Simulation summary

Q: What does r2SCAN+D3(BJ) give for ordered Hf$_{0.5}$Ti$_{0.5}$S$_{0.5}$Se$_{1.5}$ [#12]?
A: The average spacing between neighboring layers is 6.056 Å.

Task: estimate the HSE06+D3 result for Pb$_2$MgI$_6$ [#12].
Answer: average spacing between neighboring layers 7.223 Å

Q: What does r2SCAN+D3(BJ) give for TiS2 [C2/m]?
A: The average spacing between neighboring layers is 5.795 Å.

Q: What does HSE06+D3 give for PtSn$_2$HfSe$_8$ [#8]?
A: The average spacing between neighboring layers is 6.351 Å.

Task: estimate the r2SCAN+D3(BJ) result for NbAuS$_3$ [#11].
Answer: average spacing between neighboring layers 8.601 Å

Task: estimate the HSE06+D3 result for CuC4N2H4Cl2 [C2/m].
Answer: average spacing between neighboring layers 5.940 Å

Q: What does r2SCAN+D3(BJ) give for WNb$_2$S$_6$ [#12]?
A: The average spacing between neighboring layers is 6.032 Å.

Q: What does rev-vdW-DF2 give for HfCrS2Te2 [P2/m]?
A: The average spacing between neighboring layers is 6.311 Å.

Q: What does r2SCAN+D3(BJ) give for Pt$_3$Ti$_2$Se$_{10}$ [#12]?
A: The average spacing between neighboring layers is 5.759 Å.

Q: What does r2SCAN+D3(BJ) give for TaHf$_3$Se$_8$ [#10]?
A: The average spacing between neighboring layers is 6.214 Å.

Q: What does r2SCAN+rVV10 give for TiSnPtS6 [Cm]?
A: The average spacing between neighboring layers is 5.791 Å.

Task: estimate the r2SCAN+D3(BJ) result for SnTi$_2$ZrSe$_8$ [#10].
Answer: average spacing between neighboring layers 6.060 Å

Q: What does r2SCAN+D3(BJ) give for PtHfSe$_3$Te [#12]?
A: The average spacing between neighboring layers is 6.348 Å.

Q: What does r2SCAN+D3(BJ) give for V$_2$PtSe$_6$ [#12]?
A: The average spacing between neighboring layers is 5.720 Å.

Q: What does HSE06+D3 give for Sn$_2$ZrSSe$_5$ [#8]?
A: The average spacing between neighboring layers is 6.352 Å.

Task: estimate the r2SCAN+D3(BJ) result for SnVHf$_2$S$_8$ [#10].
Answer: average spacing between neighboring layers 5.860 Å